Formula; System; Theory; Remark; r(Ta-C) (center to ligand) [Å]; d(Ta–Cl) [Å]; θ(C–Ta–Cl) [degrees]
gaseous TaEtCl⁻; triplet, anion of: chloro(ethyl)tantalum; ωB97X-D3(BJ); a ground state's spin is unsure; 2.158; 2.379; 158